Calculations on bare Al(110) following hydrogen adsorption, 8.9 × 10¹⁴ cm⁻² H added (surface area of 0.90 nm² per cell) with r²SCAN+rVV10 (remark: a rebuilt layer, which a real surface needn't reach; from a provisional projection) yield an ICOHP(H-Al), mean for added H bonded to 2 Al of -3.22 eV and a mean H-Al bond order (ICOBI) for added H bonded to 2 Al of 0.41.